α-quartz SiO2 (P3_221, #154), vacant O site complexed with a H interstitial defect (Va(O)–H(i)), charge 0, spin 1/2, about C1 symmetry, nucleus: O with 2 Si at 1.61 to 1.62 Å, 3.36 Å from the atom with the most spin | HSE06 (remark: this charge is never the stable one) | isotropic hyperfine interaction with the oxygen-17 nucleus: -12.0 MHz | ¹⁷O dipolar hyperfine coupling T (A∥ = a_iso + 2T): -2.00 MHz | ¹⁷O NQCC: -5.40 MHz | EFG asymmetry parameter η: 0.20 | net spin within the atom's Voronoi cell: 0.027 electrons | integrated s spin density inside the atomic PAW sphere: 0.001 electrons
am-InGaZnO4, Zn atom (with a share of the trapped electrons; neighbours O at 2.00, 2.02 and 2.05 Å; nearest metal Zn at 2.51 Å; 1.75 Å from the defect) at an O vacancy (charge 0; the missing O was bonded to 1 Ga and 3 Zn; nearest metals Zn at 1.7 Å, Zn at 1.8 Å, Ga at 1.8 Å, Zn at 2.6 Å and In at 3.4 Å) | r2SCAN (remark: such values missed their lab check; a learned potential made the glass) | ⁶⁷Zn quadrupolar coupling constant C_Q: -12.7 MHz | EFG asymmetry parameter η: 0.75